Simulation summary

DD-PBE0 on HSE06 geometries gives Hg on Ge's site in rutile GeO2 in P42/mnm (charge +1, spin 1/2, about D2h symmetry, nucleus: Ge with 6 O at 1.86 to 1.94 Å, 3.49 Å from the atom with the most spin, mean of 4 alike) a quadrupole coupling eQVzz/h of ⁷³Ge of 18.9 MHz and a net spin on the atom (in its Voronoi cell) of 0.000 electrons.